According to r²SCAN+U, SrFe2(SO3)4 (P2/m, #10) (temp. 300 K) has a median mean free path Λ of thermal energy carriers of 25 nm, a median group speed of heat-conducting phonon modes of 3.0 km s⁻¹ and a median heat-carrier lifetime of 7.9 ps.
At the r²SCAN+U+rVV10 level, NiAl2Cl8 (C2/c) (at 300 K) shows a median group velocity of heat-carrying phonons along the direction of lowest thermal conductivity of 1.1 km s⁻¹ and a κ-weighted median phonon lifetime for transport along the least conductive direction of 6.1 ps.